Computed values

Compound & Space group & Case & Method & Result \\
\hline
BaSr2As2 & P-3m1 & - & DFT (r2SCAN) & volume 36.5 Å³/atom \\
GdHf16V(CN2)9N18 & P3m1 & - & DFT (r2SCAN) & formation energy -1.25 eV/atom \\
KLiCa2Mg2Mn2V2(PO4)6 & P1, No. 1 & - & r²SCAN+U & volume 11.5 Å³/atom \\
praseodymium cobalt germanide PrCoGe2 & Cmcm, No. 63 & (010)-oriented surface & DFT (r2SCAN) & surface energy 1.27 J/m2 \\